Calculated properties

Tl3CeU2Se6 (space group C2/m) by r²SCAN+rVV10 → magnitude of the spin contribution to the cerium magnetic moment in the presence of SOC 1.04 μ_B, magnitude of the spin contribution to the uranium magnetic moment in the presence of SOC 2.46 μ_B
Tl2RuBr2Cl4 (space group C2/m) by r²SCAN+rVV10 → magnitude of the spin contribution to the ruthenium magnetic moment in the presence of SOC 1.27 μ_B
Sc5Sn2Sb (space group I4/mcm) by r2SCAN meta-GGA → magnitude of the spin contribution to the scandium magnetic moment in the presence of SOC 0.29 μ_B, total spin moment (SOC included) 2.38 μB per formula unit
Hf3Fe2Co7 (space group R-3m) by r2SCAN meta-GGA → magnitude of the spin contribution to the hafnium magnetic moment in the presence of SOC 0.36 μ_B, magnitude of the spin contribution to the iron magnetic moment in the presence of SOC 2.71 μ_B, total spin moment (SOC included) 12.98 μB per formula unit
CuPt3O6 (space group Cmmm) by r²SCAN+U → magnitude of the spin contribution to the copper magnetic moment in the presence of SOC 0.60 μ_B, total spin moment (SOC included) 0.86 μB per formula unit
Rb2Np2TiS6 (space group C2/m) by r²SCAN+rVV10 → magnitude of the spin contribution to the neptunium magnetic moment in the presence of SOC 3.22 μ_B, magnitude of the spin contribution to the titanium magnetic moment in the presence of SOC 0.66 μ_B, total spin moment (SOC included) 7.73 μB per formula unit
RbAlUS4 (space group P-1) by r²SCAN+rVV10 → magnitude of the spin contribution to the uranium magnetic moment in the presence of SOC 1.81 μ_B, total spin moment (SOC included) 1.90 μB per formula unit
Bi2MnGeS6 (space group R3) by r2SCAN meta-GGA → magnitude of the spin contribution to the manganese magnetic moment in the presence of SOC 4.15 μ_B
CaWSbO6 (space group C2/c) by r²SCAN+U → magnitude of the spin contribution to the tungsten magnetic moment in the presence of SOC 0.41 μ_B
Fr2Cu3FeF12 (space group C2/m) by r²SCAN+U → magnitude of the spin contribution to the iron magnetic moment in the presence of SOC 4.01 μ_B, total spin moment (SOC included) 3.00 μB per formula unit
LiLa2NpS6 (space group P2_1/c) by r2SCAN meta-GGA → magnitude of the spin contribution to the neptunium magnetic moment in the presence of SOC 2.12 μ_B
Na3AmI6 (space group C2) by r²SCAN+rVV10 → magnitude of the spin contribution to the americium magnetic moment in the presence of SOC 5.85 μ_B
BiMnO2Cl (space group P2_1/m) by r²SCAN+U+rVV10 → magnitude of the spin contribution to the manganese magnetic moment in the presence of SOC 4.16 μ_B
HgRuF6 (space group P-1) by r2SCAN meta-GGA → magnitude of the spin contribution to the ruthenium magnetic moment in the presence of SOC 1.15 μ_B, total spin moment (SOC included) 1.99 μB per formula unit
Tl2VCl5 (space group P4/mmm) by r²SCAN+U+rVV10 → magnitude of the spin contribution to the vanadium magnetic moment in the presence of SOC 1.74 μ_B
Ni4PtCu (space group Cmmm) by r2SCAN meta-GGA → magnitude of the spin contribution to the nickel magnetic moment in the presence of SOC 0.81 μ_B, magnitude of the spin contribution to the platinum magnetic moment in the presence of SOC 0.23 μ_B, total spin moment (SOC included) 3.21 μB per formula unit
Sc2HfFe (space group Pnma) by r2SCAN meta-GGA → magnitude of the spin contribution to the iron magnetic moment in the presence of SOC 1.58 μ_B
Tl3CrSb2Se6 (space group C2/m) by r²SCAN+rVV10 → magnitude of the spin contribution to the chromium magnetic moment in the presence of SOC 2.92 μ_B, total spin moment (SOC included) 2.99 μB per formula unit
Tl4Pu3ZrS8 (space group R-3m) by r²SCAN+rVV10 → magnitude of the spin contribution to the plutonium magnetic moment in the presence of SOC 4.63 μ_B, magnitude of the spin contribution to the zirconium magnetic moment in the presence of SOC 0.16 μ_B
IrO2H5Cl6 (space group C2/c) by r²SCAN+rVV10 → magnitude of the spin contribution to the iridium magnetic moment in the presence of SOC 0.72 μ_B
Ba2YWO6 (space group R-3m) by r²SCAN+U → magnitude of the spin contribution to the tungsten magnetic moment in the presence of SOC 0.40 μ_B
EuAl2CmO6 (space group Imm2) by r2SCAN meta-GGA → magnitude of the spin contribution to the europium magnetic moment in the presence of SOC 6.03 μ_B, abs(ms) on Cm (SOC) 6.16 μ_B, total spin moment (SOC included) 12.80 μB per formula unit
AcCuO3 (space group Pm-3m) by r2SCAN meta-GGA → magnitude of the spin contribution to the copper magnetic moment in the presence of SOC 0.65 μ_B
Rb3BiNp2Te6 (space group C2/m) by r²SCAN+rVV10 → magnitude of the spin contribution to the neptunium magnetic moment in the presence of SOC 3.72 μ_B